First-principles data

An O atom (bonded to 2 In and 1 Ga; 3.68 Å from the defect) at an O vacancy with one H 3.0 Å away (charge +1; as H on metal; the missing O was bonded to 2 In and 2 Ga; the metals nearest to the vacant site are In at 2.2 Å, Ga at 2.4 Å, Ga at 2.4 Å, In at 2.8 Å and Ga at 3.4 Å) in amorphous indium-gallium oxide (1:1 In:Ga) was studied in r2SCAN (remark: such values missed their lab check; a learned potential made the glass), where its NQCC C_Q for ¹⁷O equals 4.62 MHz and its electric-field-gradient (EFG) asymmetry η equals 0.66.
An ordered alloy with germanium at a site fraction x = 1/8 on the gallium sublattice of GaAs (F-43m) (neutral Ga7GeAs8 cell of symmetry F-43m, in shear on (111) along [11-2], other stresses relaxed) was studied in r2SCAN, where its strain energy at 21% shear strain equals 63.4 meV atom⁻¹, its strain energy at 24.5% shear strain equals 84.9 meV atom⁻¹, its strain energy at 28% shear strain equals 108.9 meV atom⁻¹, its strain energy at 31.5% shear strain equals 134.8 meV atom⁻¹, its strain energy at 35% shear strain equals 162.3 meV atom⁻¹ and its strain energy at 38.5% shear strain equals 190.8 meV atom⁻¹.
Cu(Mg) Σ11 (332)/[1-10] symmetric tilt grain boundary, fcc Cu host with Mg at the boundary (one solute atom per 1.20 nm²) was studied in PBEsol (remark: only its sign in r2SCAN was checked against measurements), where its Rice-Wang embrittlement energy per solute atom, signed negative for embrittlers and positive for cohesion enhancers, solute at its lowest-energy site on either fracture surface equals -0.30 eV.
Within rev-vdW-DF2, subsurface S interstitial at the Si-terminated Mo3Si(110) surface (1.5 S atoms/nm², most stable site 2.15 to 4.3 Å deep) (remark: metastable, as a structure with a displaced host atom lies over 1 eV lower) is found to have a lowest of the three vibrational frequencies of S (host atoms fixed) of 285 1/cm, a frequency ν of the second stiffest of the three localized S modes with the host held fixed of 331 1/cm and a wavenumber ν̃ of the highest of three localised sulfur vibrations in a static lattice of 521 1/cm.
SiH2CH3 adsorbed on Si-terminated MnP-type RhSi(011) (axes b < a < c) precovered with 4.4 PF3 per nm² (1.58 nm² cell) was studied in RPBE//rev-vdW-DF2 (remark: the same calculation in rev-vdW-DF2 missed its lab check on clean surfaces), where its E_form (ref. CH4(g), SiH4(g), H2(g)) equals 0.98 eV and its E_ads − E_ads(clean surface), positive if weaker equals 1.23 eV.
antipolar o-Hf0.5Zr0.5O2 (Pbca) with uncompensated V_O on 1.56% of O sites (clamped to the polar phase's (111) plane at -2% biaxial strain, in its own lowest orientation, one quasi-random Hf16Zr16O63 cell) was studied in HSE06 on r2SCAN+rVV10 geometries (remark: not checked against measurements), where its highest occupied electronic level measured from that of the polar Pca2_1 film, with energies lined up at the anions equals -0.06 eV and its ΔE_CBM vs polar Pca21 film (anion alignment) equals -0.01 eV.
Within r2SCAN, chlorine trapped by the tungsten vacancy in WSi2 (I4/mmm) (Cl next to 5 Si) (remark: rough, from a coarse k-mesh) is found to have a relaxation volume of 9.3 Å³.
Within r2SCAN ΔSCF on r2SCAN+rVV10 geometries, a C atom (in C4H12N2Sn; bonded to 3 H and N; C-N 1.44 Å; one of 2 alike) of reacted Sn(NMe2)4 (split into C4H12N2Sn (on Al and N), C2H6N (on Al and N) and C2H6N (on Al)) on clean AlN(10-10) slab (coverage 0.59 per nm²) (remark: its lab check passed, but had no case like this; other products may be lower) is found to have a C 1s core ionization energy (relative to the vacuum level of the surface with no adsorbate, calibrated using one experimental peak) of 289.67 eV.
Within HISS, the Li_i-Au_Si complex in diamond cubic Si (Fd-3m) (net spin 3 μB at charge +1 and 2 μB at charge 0) (remark: the spin is unsure; this method missed its lab check) is found to have a donor level (+1/0) above E_v of 0.39 eV and a donor level (+1/0) below E_c of 1.03 eV.
Within r2SCAN, O on N's site in Si2N2O (Cmc21) (net spin 1 μB at charge 0 and 0 μB at charge -1, in a metastable form at charge -1) (remark: one charge is never the lowest (negative U); this method missed its lab check) is found to have an acceptor level (0/−1) above E_v of 3.87 eV and an acceptor level (0/−1) below E_c of 1.76 eV.
Cl/Mo(100) (single adatom) was studied in PBEsol, where its shortest interatomic distance to Mo at the equilibrium adsorption site (lowest in energy) equals 2.58 Å, its vertical adatom height in the most favourable adsorption site, referenced to the clean surface's outermost atom equals 1.65 Å, its net atomic charge from Bader analysis at the most stable site equals -0.67 e and its absolute Hirshfeld spin moment of the adatom at its most stable site equals 0.00 μB.
InAlP2:Sn (P-4m2, [Sn] = 6.8×10²⁰ cm⁻³, 6.25% of Al sites) (ordered alloy, periodic array of neutral dopants, at the undoped r2SCAN lattice) was studied in r2SCAN (remark: not checked against measurements), where its average linear lattice strain if the cell were allowed to relax equals 0.362 %, its eigenstrain along the c axis equals 0.243 %, its strain normal to the c axis if the cell were allowed to relax equals 0.422 %, its Δa/a per unit doping concentration equals 5.33 Å³ and its calculated lattice-strain contribution to the doping-induced band gap change equals 0.025 eV.
Ba+Ta co-substituted ZrO2 with the tetragonal P42/nmc structure (cation-site fractions: 6.25% Ba, 12.5% Ta) (stress-free, one quasi-random Zr26Ta4Ba2O64 cell) was studied in HSE06 (remark: not checked against measurements; the tetragonal cell is distorted, and is tetragonal only on average), where its calculated VBM–CBM gap (counting any defect levels) equals 5.07 eV.
Within ωB97M(2) with measured sublimation enthalpies, the reaction W((CH3)3CN)2(N(CH3)2)2(g) + BH3(g) → W(s) + BH2N(CH3)2(g) + HN(CH3)2(g) + 3 C2H4(g) + 2 HCN(g) + 2 H2(g) (remark: the same calculation in ωB97M-V missed its lab check) is found to have an enthalpy of reaction at 298 K of 4.88 eV.
Cr_Ge in rutile GeO2 (P42/mnm) (charge +1, spin 1/2, about D2h symmetry) was studied in DD-PBE0 on HSE06 geometries, where its total chromium spin population equals 1.28 electrons, its total germanium spin population equals 0.04 electrons and its total oxygen spin population equals -0.32 electrons.
Within optB88-vdW//rev-vdW-DF2, Cl transfer to the surface (NiCl2* → NiCl* + Cl*) on the Si-terminated NiSi2(111) slab with a preadsorbed I layer of 6.1 atoms nm⁻² (1.15 nm² cell) (remark: this method puts whole depositions too far uphill; a bond is so stretched that an adsorbate may be little more than its pieces; an adsorbed state may be short-lived) is found to have a reaction energy for separately adsorbed reactants and products of -0.28 eV.